First-principles data

[r2SCAN+U] monoclinic V₃Sr₂O₉ (space group P2₁/c): E_form = -2.85 eV atom⁻¹
[DFT (r2SCAN)] hexagonal Ag₂Ba (space group P6/mmm): worst-axis resistivity scaling figure of merit ρ0 × λ = 33.5 ×10⁻¹⁶ Ω m²
[r2SCAN+rVV10] At3Cl2 (space group P1): average QTAIM atomic volume of At = 44.7 Å^3, average QTAIM atomic volume of Cl = 31.5 Å^3
[r2SCAN+rVV10] rhombohedral SiAsSe₃ (space group R3̄): second-order elastic constant C15 = 2.4 GPa
[DFT (r2SCAN)] tetragonal Sn₄Cu₃IrSr₂ (space group P4̄m2): average net Bader charge per Sr atom = 1.40 e, average net Bader charge per Ir atom = -1.24 e, average net Bader charge per Cu atom = -0.38 e, average net Bader charge per Sn atom = -0.11 e
[DFT (r2SCAN)] hexagonal RhNiTa (space group P6₃/mmc): average QTAIM atomic volume of Ta = 12.7 Å^3, average QTAIM atomic volume of Ni = 12.4 Å^3, average QTAIM atomic volume of Rh = 16.3 Å^3
[DFT (r2SCAN)] monoclinic Rh₃CoSb₄ (space group Pm): Co spin moment magnitude (with SOC) = 0.96 Bohr magnetons
[r2SCAN+rVV10] rhombohedral InRbI₂ (space group R3̄m): conduction-band effective mass = 0.46 mₑ
[DFT (r2SCAN)] orthorhombic MnYSi₂ (space group Cmcm): maximum integrated spin magnetization within an atomic sphere = 2.27 Bohr magnetons
[DFT (r2SCAN)] hexagonal Ag₃Pd₂Sr (space group P6/mmm): perceptual lightness L* = 76, CIELAB red-green coordinate a* = 2, b* coordinate in CIELAB colour space = 10, C* = 11
[r2SCAN+U] tetragonal TaUNa₂O₆ (space group P4mm): U spin moment magnitude (with SOC) = 0.82 Bohr magnetons
[hybrid DFT (HSE06)] Rb2LiVCl6 (space group C2/m): theoretical smallest direct band-gap energy Eg,dir = 3.13 eV
[r2SCAN+rVV10] triclinic GaInZnTe₂S₂ (space group P1): first-neighbor distance r(Ga–S) = 2.30 Å, first-neighbor distance r(Zn–S) = 2.34 Å, first-neighbor distance r(In–S) = 2.50 Å, first-neighbor distance r(Ga–Te) = 2.62 Å
[r2SCAN+rVV10] trigonal MgLaCsI₆ (space group P312): E_form = -1.53 eV atom⁻¹
[hybrid DFT (HSE06)] triclinic FeH₁₀C₈O₁₂ (space group P1̄): theoretical bandgap energy = 2.84 eV
[DFT (r2SCAN)] AcBiPa2O8 (space group Pmmm): electron m* (∥ b) = 1.3 mₑ, me*[100] = 1.5 mₑ, effective electron mass in the c direction = 1.5 mₑ